Computed values

## vacancy-ordered double perovskite potassium hexachlorotitanate(IV), (111) facet, d_slab = 22.5 Å
TM results
electron affinity: 4.47 eV

## Al3Pt4Zn (I4/mmm, tetragonal), (100) facet, d_slab = 10.0 Å
r²SCAN+SOC results
workfunction: 4.98 eV

## BaV2O6 (C2/m), (010) surface, 7.5 Å film
GGA-PBEsol results
surface energy γ: 0.27 J m-2

## β-zinc molybdenum oxide, manganese at the molybdenum position, substituted fraction x = 1/4
WC results
total spin magnetic moment of the cell: 1 Bohr magnetons
highest spin magnetic moment among all atomic sites: 1.824 Bohr magnetons

## potassium bismuth disulfide (KBiS2) (P-3m1, trigonal), (10-10) facet, d_slab = 7.0 Å
r²SCAN results
ionization potential: 5.43 eV

## cubic dimagnesium silicide, (311) facet, d_slab = 17.2 Å
N12 results
workfunction: 3.62 eV

## K2O4RbRe (I-4, tetragonal)
GGA-PBEsol results
remark: doubtful
direction-averaged hole mass mh (harmonic mean): 4.942 m_0

## V (Fd-3m), (001) surface, 8.0 Å film
GGA-PBEsol results
surface energy γ: 2.93 J m-2
observed: V (bcc, Im-3m): mean surface energy 2.5 J/m²

## β-magnesium molybdate, zinc at the magnesium position (site 2 of 2), substituted fraction x = 1/4
r²SCAN results
remark: doubtful: two programs disagree under PBEsol
extinction coefficient k at 193 nm: 0.822

## Be2F8K2Sr (R-3m, rhombohedral), gallium at the beryllium position, substituted fraction x = 1/8
r²SCAN+D3(BJ) results
total spin magnetic moment of the cell: 1 Bohr magnetons

## CuFeO3SSr2 (P4/nmm, tetragonal), (100) facet, d_slab = 7.7 Å
r²SCAN results
ionization potential: 3.53 eV

## Ba4In2O (I41/amd, tetragonal), (001) facet, d_slab = 7.6 Å
GGA-PBEsol results
workfunction: 2.48 eV